Simulation summary

amorphous Hf0.5Zr0.5O2 film on amorphous SiO2, Si atom (bonded to 1 H at 1.43 Å and 3 O at 1.60 to 1.64 Å; bonded to the added H; 3.0 Å into the amorphous SiO2 from the interface) at interstitial H (charge -1; 2.5 Å into the amorphous SiO2 from the interface) in a stack; PBEsol ΔSCF on HSE06 geometries (remark: atoms' shifts narrowly missed their lab check; one small model of the interface; the frozen core made Si's shifts 12% too large in test molecules); final-state contribution to the Si 2p core-level shift relative to the same atom without the defect 0.08 eV